First-principles data

r2SCAN run on cubic Ru2Si (Fm-3m) finished: D_calc = 8.77 g/cm³, formation energy with respect to competing phases = 299 meV atom⁻¹, cohesive energy = 5.88 eV atom⁻¹, density of states at the Fermi energy = 1.05 per eV per atom [lab value: Ru2Si (Pnma): density = 9.749 g/cm³ (X-ray)]
r2SCAN run on Sr4In2S5 (R-3m) finished: D_calc = 4.08 g/cm³, formation energy with respect to competing phases = 34 meV atom⁻¹, cohesive energy = 4.31 eV atom⁻¹
r²SCAN+rVV10 run on orthorhombic AgTiO(AsO4) (Pna2_1) finished: D_calc = 4.78 g/cm³, formation energy with respect to competing phases = 20 meV atom⁻¹, cohesive energy = 5.07 eV atom⁻¹
r2SCAN run on hexagonal BaGa2O4 (P6_3) finished: D_calc = 5.15 g/cm³, formation energy with respect to competing phases = 6 meV atom⁻¹, cohesive energy = 5.17 eV atom⁻¹